Al4Ir2Mn in No. 166 | DFT (PBEsol) | total magnetic moment per atom 0.45 Bohr magnetons per atom
HfS8SnV2 in No. 6 | rVV10 | total magnetic moment per atom 0.16 Bohr magnetons per atom
Au3CuTi2 in No. 99 | DFT (PBEsol) | total magnetic moment per atom 0.09 Bohr magnetons per atom
Ru3Rh3Co2 in R-3m, (11-20) surface, 5.3 Å film | DFT (PBEsol) | total magnetic moment per atom 0.54 Bohr magnetons per atom
AlBFe6Ga in No. 174 | DFT (PBEsol) | total magnetic moment per atom 1.35 Bohr magnetons per atom
RbCeSe2 in R-3m, (11-20) surface, 4.3 Å film | hybrid DFT (HSE06) | total magnetic moment per atom 0.25 Bohr magnetons per atom
Co3GaTi2 in No. 164 | r2SCAN+rVV10 | total magnetic moment per atom 0.33 Bohr magnetons per atom
CeBr3 in P63/m, (0001) surface, 12.9 Å film | DFT (PBEsol) | total magnetic moment per atom 0.25 Bohr magnetons per atom
dimanganese arsenide, thin (110)-oriented layer, about 8 Å thick, with Cu for the outermost Mn | HISS | total magnetic moment per atom 1.05 Bohr magnetons per atom
EuRu2As2, (101) film, about 8 Å thick, with Sb for the outermost As | hybrid DFT (HSE06) | total magnetic moment per atom 1.54 Bohr magnetons per atom
Fe2Co5Ni4Pd in C2/m | DFT (PBEsol) | total magnetic moment per atom 1.37 Bohr magnetons per atom
Au4ScV in No. 123, (110) surface, 9.7 Å film | DFT (r2SCAN) | total magnetic moment per atom 0.42 Bohr magnetons per atom
Ni2Ge3O8 in C2/m, (110) surface, 14.6 Å film | HSE03 | total magnetic moment per atom 0.31 Bohr magnetons per atom
Ir8Co in I4/mmm, (100) surface, 8.0 Å film | DFT (PBEsol) | total magnetic moment per atom 0.13 Bohr magnetons per atom
Cu3O8Ta2 in No. 2 | DFT (r2SCAN) (remark: not the ground state) | total magnetic moment per atom 0.23 Bohr magnetons per atom
FePdRhZn in No. 216 | OFR2 | total magnetic moment per atom 1.00 Bohr magnetons per atom
Mg2Cr2O7 in C2/m, (110) surface, 9.9 Å film | DFT (r2SCAN) | total magnetic moment per atom 0.18 Bohr magnetons per atom
Cl6CrNaTl2 in No. 164, (10-10) surface, 11.9 Å film | r2SCAN+rVV10 | total magnetic moment per atom 0.30 Bohr magnetons per atom
CsMoO3 in P21/m, (110) surface, 8.0 Å film | TASK | total magnetic moment per atom 0.20 Bohr magnetons per atom
AgCrSe4Sn in No. 74 | DFT (PBEsol) | total magnetic moment per atom 0.42 Bohr magnetons per atom
AlCrHfRu in No. 216, (110) surface, 15.4 Å film | DFT (PBEsol) | total magnetic moment per atom 0.76 Bohr magnetons per atom
Fe3MnNi2 in No. 99, (110) surface, 8.0 Å film | hybrid DFT (HSE06) | total magnetic moment per atom 2.47 Bohr magnetons per atom
FeNb5 in No. 65, (100) surface, 4.5 Å film | DFT (PBEsol) | total magnetic moment per atom 0.00 Bohr magnetons per atom
CaCrMoO6 in Cm | BLYP | total magnetic moment per atom 0.22 Bohr magnetons per atom